Calculated properties

Compound	System	Functional	Remark	Result
Ga DB (N_3 back-bonds) with added Cl, SiO₂ on polar GaN, near-interface	0.6 Å into the GaN from interface 1, the Ga face, (0001), of GaN against SiO2	TASK	one site in one model; one charge is only metastable; a lower structure may be missing; the passivant doesn't stay bonded at the defect; the defect moves or rebonds away from this site; its depth differs with its charge; the same calculation in HSE06 missed its lab check	transition level above valence band of GaN (-1/-2) 3.91 eV
C on Ga's site with added H near the interface of Al2O3 on GaN(0001)	5.9 Å into the GaN from interface 1, the Ga face, (0001), of GaN against Al2O3	r²SCAN	one site in one model; a metastable level in HSE06; the passivant doesn't stay bonded at the defect; the same calculation in HSE06 missed its lab check	transition level above valence band of GaN (+2/+1) 1.61 eV; transition level above valence band of GaN (+1/0) 1.63 eV